Computed values

Formula & System & Theory & Remark & Lowest unoccupied level of the slab (after the step, with any gaseous product gone, relative to vacuum) [eV] \\
\hline
Ge(110), with one H on each top Ge atom & etch step (*Ge)(*GeH)2Ge• + CH3Cl(g) → (*Ge)(*GeH)2GeCl + CH3(g) (the dangling bond taking Cl from CH3Cl), 1.36 nm² cell & HSE06-D3(BJ)//r²SCAN+rVV10 & its k-points omit Γ, so the gap may be too wide & -2.91 \\